Calculated properties

crystal & space group & system & method & remark & result \\
\hline
Ba4CuAgO8 & Cmmm, no. 65 & - & SOGGA & - & average DOS within approximately ±0.4 eV of the Fermi level 0.670 states/eV per atom \\
YGa3 & I4/mmm, no. 139 & - & r2SCAN meta-GGA & - & average DOS within approximately ±0.4 eV of the Fermi level 0.458 states/eV per atom \\
Sr2RuMnO6 & I4/m & - & DFT (PBEsol) & not the ground state & average DOS within approximately ±0.4 eV of the Fermi level 0.590 states/eV per atom; spin polarization near the Fermi level 19.63 %; largest local magnetic moment (spin contribution) 2.252 Bohr magnetons \\
C20H20F6O4PS12 & P-1, no. 2 & - & BEEF-vdW & - & average DOS within approximately ±0.4 eV of the Fermi level 0.076 states/eV per atom \\
ordered Sr0.5Ca1.5IrAgN & Fmmm, no. 69 & - & r²SCAN+SOC & - & average DOS within approximately ±0.4 eV of the Fermi level 0.376 states/eV per atom \\
Hf2Nb3MoN6 & Amm2 & -3% biaxial strain in the (001) plane, other dimensions held & HSE06 hybrid DFT & - & average DOS within approximately ±0.4 eV of the Fermi level 0.249 states/eV per atom; total energy per atom referenced to zero strain 51.33 meV/atom; avg. in-plane stress (+ = tension) -27.45 GPa \\
NbMoTe4 & P-3m1, no. 164 & biaxially strained by +1% in the (0001) plane & GAM & - & average DOS within approximately ±0.4 eV of the Fermi level 0.473 states/eV per atom \\
Ti8GaC4 & I4/m & - & DFT (PBEsol) & - & average DOS within approximately ±0.4 eV of the Fermi level 0.609 states/eV per atom \\
Zr3Pt2Ni & P21/m & - & r2SCAN meta-GGA & - & average DOS within approximately ±0.4 eV of the Fermi level 0.688 states/eV per atom \\
ε1-Cu3Ge & Pmmn & - & DFT (PBEsol) & - & average DOS within approximately ±0.4 eV of the Fermi level 0.270 states/eV per atom \\
CrAu2 & Pnma & at 6 GPa & DFT (PBEsol) & - & average DOS within approximately ±0.4 eV of the Fermi level 0.675 states/eV per atom; largest local magnetic moment (spin contribution) 3.319 Bohr magnetons \\
ordered Ba2.5Sr0.5LaIn4 & I4/mmm, no. 139 & +2% (100) biaxial strain, out-of-plane dimension fixed & DFT (PBEsol) & - & average DOS within approximately ±0.4 eV of the Fermi level 0.747 states/eV per atom; total energy per atom referenced to zero strain 6.747 meV/atom; avg. in-plane stress (+ = tension) 1.500 GPa \\